Calculations on In2SnS (indium tin sulfide) [P1] with BEEF-vdW yield a density of states within about 0.4 eV of the Fermi energy of 0.251 states/eV per atom. With r2SCAN+SOC, we obtain for intermetallic Hf4Zn2Cd5 [P2/m] a density of states within about 0.4 eV of the Fermi energy of 0.708 states/eV per atom. With HSE06, we obtain for intermetallic TaNb2Ni2Al7 [Cm] a density of states within about 0.4 eV of the Fermi energy of 0.376 states/eV per atom. With LDA, we obtain for Ta8BP3 [P422] a density of states within about 0.4 eV of the Fermi energy of 0.550 states/eV per atom.